Computed values

crystal; space group; theory; result
Li2CdAl2Te5; P1, no. 1; HSEsol; "theoretical lowest direct bandgap 2.84 eV; crystal density 4.52 g/cm³; energy relative to the most stable decomposition products 14 meV per atom"
CsRbPd2F6; Fm-3m, no. 225; r2SCAN+rVV10; theoretical lowest direct bandgap 2.15 eV
monoclinic ScOF; P2_1/c, no. 14; r2SCANh; "theoretical lowest direct bandgap 6.18 eV; crystal density 3.89 g/cm³; energy relative to the most stable decomposition products -27 meV per atom"
Sr2CoRuO6; C2/m, no. 12; r2SCAN+rVV10; theoretical lowest direct bandgap 0.51 eV